Calculated properties

Within PBEsol, a silicon-for-selenium substitution (Si(Se)) in B1 CdSe (substituted fraction x = 1/16) (remark: doubtful: the average over energy may be far from the value at the Fermi level itself, and can even change the other way) is found to have a density of electronic states g(E) within roughly 0.4 eV on either side of the Fermi level of 0.284 states/eV per atom.
Within LDA, a zinc-for-gallium substitution (Zn(Ga)) in Mg2Rh5GaB2 (P4/mbm, no. 127) (substituted fraction x = 1/4) is found to have a density of electronic states g(E) within roughly 0.4 eV on either side of the Fermi level of 0.309 states/eV per atom.
Within HSE06, Ca4LaY3Ir4Zn4 (C2) is found to have a density of electronic states g(E) within roughly 0.4 eV on either side of the Fermi level of 0.511 states/eV per atom and an alloy formation enthalpy from the Amm2 parent compounds CaLaIrZn and CaYIrZn of 1.196 meV/atom.
Ta3Mo3C4N2 (P2) was studied in PBEsol, where its density of electronic states g(E) within roughly 0.4 eV on either side of the Fermi level equals 0.341 states/eV per atom, its Hill-averaged shear modulus G_H equals 228.0 GPa, its aggregate Young's modulus Y (VRH) equals 563.1 GPa, its highest Γ-point phonon frequency of the simulation cell equals 693.0 1/cm, its alloy formation enthalpy from the Pmm2 parent compounds TaMoN2 and TaMoC2 equals -110.0 meV/atom and its Hill-averaged Poisson ratio equals 0.235.
Co2Pt (I41/amd, no. 141) was studied in r2SCAN, where its density of electronic states g(E) within roughly 0.4 eV on either side of the Fermi level equals 0.877 states/eV per atom, its spin polarization near E_F equals -75.07 % and its maximum spin magnetic moment on a single atom equals 2.066 Bohr magnetons.
A neutral rhodium-on-tungsten antisite defect (Rh(W)) (site 2 of 2) in WIr2Rh (Amm2, no. 38) (supercell size: 32 atoms) was studied in HSE12s, where its density of electronic states g(E) within roughly 0.4 eV on either side of the Fermi level equals 0.590 states/eV per atom.
A neutral niobium-on-rhodium antisite defect (Nb(Rh)) in NbRhP (Pnma, no. 62) (supercell size: 24 atoms) was studied in HSE06, where its density of electronic states g(E) within roughly 0.4 eV on either side of the Fermi level equals 0.389 states/eV per atom.
Within HSE06, Mn7FeAl8 (I4/mmm) (close pair) is found to have a density of electronic states g(E) within roughly 0.4 eV on either side of the Fermi level of 0.287 states/eV per atom, a spin polarization near E_F of -24.44 %, a net μ_spin per cell of 50.15 Bohr magnetons and a maximum spin magnetic moment on a single atom of 3.585 Bohr magnetons.